Compound & Symmetry & Case & Theory & Remark & Result \\
\hline
Hf4RhIn & P4/mmm & - & vdW-DF2 & - & average DOS within approximately ±0.2 eV of the Fermi level 0.729 states/eV per atom \\
CuPbBi & F-43m & at 3 GPa & r2SCAN+SOC & - & average DOS within approximately ±0.2 eV of the Fermi level 0.295 states/eV per atom; average Fermi velocity 5.114 10⁵ m/s \\
hexagonal GaZr4C2P & P-6m2 & - & DFT-HSE06 & - & average DOS within approximately ±0.2 eV of the Fermi level 0.301 states/eV per atom \\
hexagonal AlInCu6 & P-6m2 & - & DFT (LDA) & - & average DOS within approximately ±0.2 eV of the Fermi level 0.320 states/eV per atom \\
1T-vanadium(IV) selenide & P-3m1 & +1.6% biaxial strain parallel to (0001), zero out-of-plane strain & rVV10 & - & average DOS within approximately ±0.2 eV of the Fermi level 0.625 states/eV per atom; average Fermi velocity 1.920 10⁵ m/s; spin polarization near EF 40.59 %; maximum local spin moment 1.020 μB; E(ε) − E(0) 3.357 meV atom⁻¹; ⟨σ∥⟩ (tension positive) 1.508 GPa \\
tetragonal Al3Mo4Ti & I4/mmm & - & DFT-PBEsol & - & average DOS within approximately ±0.2 eV of the Fermi level 0.625 states/eV per atom \\
cubic NiV3 & Pm-3n & - & AM05 & - & average DOS within approximately ±0.2 eV of the Fermi level 1.489 states/eV per atom \\
tetragonal In3Pd2Cu & P4/mmm & - & WC & - & average DOS within approximately ±0.2 eV of the Fermi level 0.335 states/eV per atom \\
Pt3S & Cmcm & - & DFT-PBEsol & - & average DOS within approximately ±0.2 eV of the Fermi level 0.642 states/eV per atom \\
rhombohedral Ir3La2Ge & R-3m & - & vdW-DF-cx & - & average DOS within approximately ±0.2 eV of the Fermi level 0.600 states/eV per atom \\
tetragonal Zr2ScSi & I-4m2 & - & DFT-HSE06 & - & average DOS within approximately ±0.2 eV of the Fermi level 0.781 states/eV per atom; average Fermi velocity 3.002 10⁵ m/s \\
hexagonal GaIr & P6_3/mmc & - & DFT-PBEsol & - & average DOS within approximately ±0.2 eV of the Fermi level 0.229 states/eV per atom; average Fermi velocity 5.406 10⁵ m/s \\
rhombohedral Au5W & R32 & - & LAK & doubtful: the cells may be in different spin or electronic states, so their differences needn't come from the stated change & average DOS within approximately ±0.2 eV of the Fermi level 0.742 states/eV per atom \\
trigonal ZrHfSe2Te2 & P-3m1 & - & DFT-HSE06 & - & average DOS within approximately ±0.2 eV of the Fermi level 0.156 states/eV per atom \\
tetragonal Ga4CuPt & P4/mmm & - & rev-vdW-DF2 & - & average DOS within approximately ±0.2 eV of the Fermi level 0.315 states/eV per atom \\
orthorhombic Al5TaTi2 & Pmmm & - & DFT-PBEsol & - & average DOS within approximately ±0.2 eV of the Fermi level 0.420 states/eV per atom; isotropic shear modulus μ (Hill approximation) 86.72 GPa; VRH Young's modulus 211.8 GPa; polycrystalline Poisson's ratio ν (Hill average) 0.221; polycrystalline longitudinal elastic wave velocity vl 6.680 km/s; shear sound speed (polycrystalline) 3.997 km/s \\